Calculated properties

CoNiSi4 [R-3m], neutral O interstitial, 24-atom cell; WC; density of states within about 0.4 eV of the Fermi level 0.178 states/eV per atom
trigonal ordered Ga0.25Al0.75As [No. 164], silicon-on-aluminum substitution (site 2 of 2), 1 out of 12; GGA-PBEsol; lattice constant a 3.725 Å; lattice constant c 12.14 Å; mean distance from the doped site to its 6 nearest neighbours 2.585 Å; change in volume per atom -0.178 %
211 MAX phase vanadium aluminum carbide, tin-on-aluminum substitution, 1 out of 8; rSCAN (remark: doubtful: it includes the strain energy of another functional's geometry); substitution energy 0.81 eV
tetragonal NiSe (nickel selenide) [No. 129]; PBE+D3(BJ); lattice constant a 3.592 Å; lattice constant c 5.168 Å; density 6.856 g/cm³; mean distance to the nearest neighbour 2.357 Å; mean spacing of the layers 5.168 Å; vs observed: NiSe (phase not stated): density 7.2 g/cm³ (300 K)